Calculated properties

[dielectric-dependent range-separated hybrid r2SCAN] substrate-free 1L-BiOCl with one adsorbed O atom (remark: a further charge may be stable): stable charge state, max. = 2 e, minimum stable defect charge q_min = -2 e
[hybrid DFT (HSE06)] V_Mo point defect in a suspended 2H-MoTe2 monolayer: stable charge state, max. = 1 e, minimum stable defect charge q_min = -1 e
[hybrid DFT (HSE06)] GaAl7N8 in Cm, Pt on Al's site, an ordered alloy, on the 2a site with 4 N neighbours at a mean 1.90 Å: most positive stable charge = 2 e, lowest stable charge state q = -3 e
[DD-RSH-CAM] monoclinic HfZrO4 in P21, Ti substitutional on Hf (Ti(Hf)), an ordered alloy (remark: the carriers may be the host's own; a charge may not be stable; this method missed its lab check): most positive stable charge = 2 e
[r2SCAN with HSE06 band edges] bixbyite In2O3 in Ia-3, Ge on In's site, on the 8a site with 6 O neighbours at a mean 2.18 Å (remark: a further charge may be stable; this method missed its lab check): most positive stable charge = 1 e, lowest stable charge state q = 0.00 e
[r2SCAN with HSE06 band edges] B-Nb2O5, Si substitutional on Nb (Si(Nb)) (remark: this method missed its lab check): most positive stable charge = 3 e, lowest stable charge state q = -1 e
[r2SCAN with HSE06 band edges] monoclinic Al7BN8 in Cm, Y substitutional on Al (Y(Al)), an ordered alloy, on the 4b site with 4 N neighbours at a mean 1.90 Å (remark: a further charge may be stable): most positive stable charge = 3 e
[hybrid DFT (HSE06)] wurtzite ZnO, interstitial H atom (H(i)): most positive stable charge = 1 e, lowest stable charge state q = 0.00 e
[hybrid DFT (HSE06)] β-Ga2O3 in C2/m, Nb substitutional on Ga (Nb(Ga)), on the 4i site with 6 O neighbours at a mean 2.00 Å (remark: a lower state may be missing; a further charge may be stable): most positive stable charge = 2 e, lowest stable charge state q = 0.00 e
[r2SCAN+rVV10 with HSE06 band edges] zinc-blende InAs in F-43m, Pb on In's site (remark: this method missed its lab check): most positive stable charge = 1 e, lowest stable charge state q = 0.00 e
[DD-RSH-CAM] 2H-MoSe2, La substitutional on Mo (La(Mo)) (remark: this method missed its lab check): most positive stable charge = 0.00 e
[hybrid DFT (HSE06)] As2Se3 in C2/m, interstitial B (remark: a charge may not be stable; a lower state may be missing; this method missed its lab check): most positive stable charge = 3 e, lowest stable charge state q = -3 e